Calculated properties

[HSE06 + SOC] Cs2AgNbS4 [Fddd], holes: Seebeck coefficient at 900 K (doping 1e+18 per cm³) = 785 μV/K, Seebeck coefficient at 900 K (doping 1e+19 per cm³) = 587 μV/K, Seebeck coefficient at 900 K (doping 1e+20 per cm³) = 389 μV/K, Seebeck coefficient at 900 K (doping 1e+21 per cm³) = 192 μV/K
[HSE06 + SOC] Sr₂SnS₄ [Ama2, #40], hole transport: Seebeck coefficient at 900 K (doping 1e+18 per cm³) = 780 μV/K, Seebeck coefficient at 900 K (doping 1e+19 per cm³) = 582 μV/K, Seebeck coefficient at 900 K (doping 1e+20 per cm³) = 384 μV/K, Seebeck coefficient at 900 K (doping 1e+21 per cm³) = 191 μV/K